Calculated properties

Co₃PtCu₃ in No. 44 was studied in EAM (force field), where its compression modulus equals 165 GPa. Within r²SCAN, CaSc₂O₄ in No. 227 is found to have a compression modulus of 146 GPa. PbSnS3 in Pm-3m (at 12 GPa) was studied in PBEsol, where its compression modulus equals 115 GPa. Ta₃Ru₄Zn in No. 166 was studied in PBEsol, where its compression modulus equals 263 GPa. Within PBEsol, Sn₃SSeTe in No. 8 is found to have a compression modulus of 49 GPa. SrIr3Ga2 in P6/mmm was studied in PBEsol, where its compression modulus equals 169 GPa. CsPbH in No. 11 was studied in r²SCAN, where its compression modulus equals 11 GPa. Within MACE-MPA-0 (machine-learned potential), K₂IrBr₅ in No. 123 is found to have a compression modulus of 11 GPa. AuSbO₂ in No. 166 was studied in AM05, where its compression modulus equals 103 GPa. TaW4Cr4 in I4/mmm was studied in PBEsol, where its compression modulus equals 286 GPa. Within PBEsol, MgIrRuMnC in No. 47 (remark: not the ground state) is found to have a compression modulus of 202 GPa. Within PET-OMat-S (machine-learned potential), Mg₂ZrTaN₄ in No. 74 (ordered Imma structure with 62% unlike-atom pairs) is found to have a compression modulus of 220 GPa.